Calculated properties

Q: What does r²SCAN give for Zr$_2$TaSb (P4/mmm)?
A: The length of lattice vector a is 3.651 Å, the c-axis lattice parameter is 6.319 Å, the crystallographic density D$_x$ is 9.563 g/cc, the average nearest-neighbor distance is 3.025 Å and the Sb–neighbour distance averaged over the 10 closest atoms is 3.056 Å.

Task: estimate the PET-OMAD-S (machine-learned potential) result for HfZrNb$_4$N$_2$ (P4mm) (superlattice period 1 + 1).
Answer: ΔH$_f$ -0.9 eV/atom

Task: estimate the optB88-vdW result for HfTaW$_2$Si$_2$ (Fmm2).
Answer: density of states N(E) averaged over approximately E$_F$ ± 0.4 eV 0.679 states/eV per atom

Task: estimate the r2SCAN+D3(BJ) result for Mo$_3$WTe$_4$Se$_4$ (Pm).
Answer: electron band mass 0.51 m_e

Q: What does mBEEF give for a two-dimensional structure of lutetium oxybromide (LuOBr) (bilayer, 180° twist, Br on top of O)?
A: The electron affinity is 3.2 eV.

Q: What does SCAN give for TiGeO4 (Cmmm) (1 + 1 superlattice)?
A: The calculated bandgap is 1.7 eV.

Q: What does revTPSS give for Nb$_3$Zn (Pm$\bar{3}$n)?
A: The calculated bandgap is 0.0 eV.

Q: What does r²SCAN give for Au2In2Bi (P3m1)?
A: The crystallographic density D$_x$ is 10.88 g/cc, the average nearest-neighbor distance is 2.843 Å, the length of lattice vector a is 4.496 Å, the c-axis lattice parameter is 7.260 Å and the Bi–neighbour distance averaged over the 11 closest atoms is 3.344 Å.

Q: What does LDA give for BaAgS$_2$ (Cmcm)?
A: The density of states N(E) averaged over approximately E$_F$ ± 0.4 eV is 0.372 states/eV per atom.

Task: estimate the HSE06 result for BaIrS$_2$ (Cmcm).
Answer: calculated bandgap 0.0 eV

Task: estimate the SOGGA result for ordered Al$_{0.5}$Ga$_{0.5}$ (Amm2) (superlattice period 3 + 3) (remark: doubtful: it relaxed to a cell whose proportions differ from the given one's by over 8%).
Answer: mean atomic volume 17 Å^3/atom

Task: estimate the AM05 result for Ca2SiGeO6 (R-3m) (2 + 2 superlattice) (remark: doubtful: it includes the strain energy of another functional's geometry).
Answer: ΔH$_f$ -2.6 eV/atom

Q: What does HSE06 give for B2 PdAl (Pm$\bar{3}$m)?
A: The ΔH$_f$ is -1.0 eV/atom.
When PdAl (phase not stated) is measured, the formation enthalpy is -180 kJ/mol.

Q: What does HSE06 give for Ga$_2$BiSb (P$\bar{4}$m2) (superlattice period 3 + 3)?
A: The calculated bandgap is 0.0 eV.

Task: estimate the r2SCAN+rVV10 result for TiTaNbCo (F$\bar{4}$3m).
Answer: mean atomic volume 15 Å^3/atom

Task: estimate the GGA-PBEsol result for ThPbS3 (P21/m).
Answer: electron band mass 1.33 m_e